{"compound": "parallel-aligned WSe₂ bilayer undergoing in-plane interlayer translation from AbA BcB to AbA CaC registry", "system": "ε_biaxial = -4%, registry given bottom first, anions in caps", "method": "r²SCAN+rVV10", "remark": "not checked against measurements", "peak interlayer shear stress [MPa]": 374, "2D elastic constant C11 of one layer [N/m]": 179.3, "2D elastic constant C12 of one layer [N/m]": 32.9}